Computed values

Mg$_{2}$Sc$_{3}$Zr (space group #123); r2SCAN; elastic constant C33: 71.69 GPa; elastic constant C44: 59.53 GPa; Poisson's ratio (Hill average): 0.243; longitudinal speed of sound in a polycrystal: 5.671 km/s; transverse speed of sound in a polycrystal: 3.305 km/s; elastic Debye temperature: 380.1 K
Hf$_{2}$Ti$_{2}$VN$_{5}$ (space group #166); PBEsol; elastic constant C33: 478.4 GPa; elastic constant C44: 215.3 GPa; Poisson's ratio (Hill average): 0.252
HfTi2Te6 (space group P-31m); rVV10; elastic constant C33: 45.31 GPa; elastic constant C44: 14.73 GPa; Poisson's ratio (Hill average): 0.254
SrZnSi (space group #187); PBEsol; elastic constant C33: 91.47 GPa; elastic constant C44: 32.34 GPa; Poisson's ratio (Hill average): 0.209; longitudinal speed of sound in a polycrystal: 5.029 km/s; transverse speed of sound in a polycrystal: 3.051 km/s; elastic Debye temperature: 351.7 K
Zr$_{2}$TiAl$_{3}$ (space group #194); PBEsol; elastic constant C33: 201.3 GPa; elastic constant C44: 61.09 GPa; Poisson's ratio (Hill average): 0.261; longitudinal speed of sound in a polycrystal: 6.502 km/s; transverse speed of sound in a polycrystal: 3.697 km/s; elastic Debye temperature: 466.7 K
Ag4Sn (space group I4/m); PBEsol; elastic constant C33: 126.8 GPa; elastic constant C44: 41.68 GPa; Poisson's ratio (Hill average): 0.386; longitudinal speed of sound in a polycrystal: 3.697 km/s; transverse speed of sound in a polycrystal: 1.595 km/s; elastic Debye temperature: 205.5 K
Zr$_{5}$Zn (space group #123); HSE03; elastic constant C33: 115.0 GPa; elastic constant C44: 67.49 GPa; Poisson's ratio (Hill average): 0.307
Sr$_{2}$RhAgN (space group #123); LDA; elastic constant C33: 333.2 GPa; elastic constant C44: 29.15 GPa; Poisson's ratio (Hill average): 0.289; longitudinal speed of sound in a polycrystal: 4.729 km/s; transverse speed of sound in a polycrystal: 2.576 km/s; elastic Debye temperature: 311.9 K
RhAg$_{2}$Zn$_{3}$ (space group #123); PBEsol; elastic constant C33: 143.3 GPa; elastic constant C44: 72.60 GPa; Poisson's ratio (Hill average): 0.340; longitudinal speed of sound in a polycrystal: 4.424 km/s; transverse speed of sound in a polycrystal: 2.177 km/s; elastic Debye temperature: 298.4 K
Ti$_{2}$TaNbAl$_{12}$ (space group #123); PBEsol; elastic constant C33: 258.7 GPa; elastic constant C44: 107.3 GPa; Poisson's ratio (Hill average): 0.173
La$_{5}$AgZn$_{4}$ (space group #123); PBEsol; elastic constant C33: 69.03 GPa; elastic constant C44: 36.42 GPa; Poisson's ratio (Hill average): 0.302; longitudinal speed of sound in a polycrystal: 3.516 km/s; transverse speed of sound in a polycrystal: 1.871 km/s; elastic Debye temperature: 211.8 K
YPt5Al2 (space group I4/mmm); PBEsol; elastic constant C33: 266.1 GPa; elastic constant C44: 94.16 GPa; Poisson's ratio (Hill average): 0.325; longitudinal speed of sound in a polycrystal: 4.480 km/s; transverse speed of sound in a polycrystal: 2.280 km/s; elastic Debye temperature: 305.0 K
Sc$_{6}$TaO$_{12}$ (space group #148); PBEsol; elastic constant C33: 305.6 GPa; elastic constant C44: 69.83 GPa; Poisson's ratio (Hill average): 0.322; longitudinal speed of sound in a polycrystal: 7.215 km/s; transverse speed of sound in a polycrystal: 3.699 km/s; elastic Debye temperature: 550.3 K
V$_{3}$Cr$_{4}$ (space group #160); PBEsol; elastic constant C33: 324.9 GPa; elastic constant C44: 126.4 GPa; Poisson's ratio (Hill average): 0.341; longitudinal speed of sound in a polycrystal: 7.062 km/s; transverse speed of sound in a polycrystal: 3.472 km/s; elastic Debye temperature: 509.9 K
Ge3Si2C (space group I-4m2); LDA; elastic constant C33: 192.0 GPa; elastic constant C44: 87.46 GPa; Poisson's ratio (Hill average): 0.218; Vickers hardness (empirical estimate): 11.17 GPa; longitudinal speed of sound in a polycrystal: 6.692 km/s; transverse speed of sound in a polycrystal: 4.019 km/s
La$_{5}$As$_{4}$Bi (space group #166); PBEsol; elastic constant C33: 101.2 GPa; elastic constant C44: 54.69 GPa; Poisson's ratio (Hill average): 0.268; longitudinal speed of sound in a polycrystal: 4.161 km/s; transverse speed of sound in a polycrystal: 2.341 km/s; elastic Debye temperature: 250.4 K